DFT results

## Au3Zn (P-6m2), cadmium-on-zinc substitution (CdZn), 1 out of 9
r²SCAN+D4+SOC results
remark: doubtful: it includes the strain energy of another functional's geometry
substitutional energy: 0.34 eV

## Sc5SiSe4, (100)-oriented slab, t_film ≈ 9 Å, surface ∥ parent {310}_cubic
DFT-LDA results
work function Φ: 3.47 eV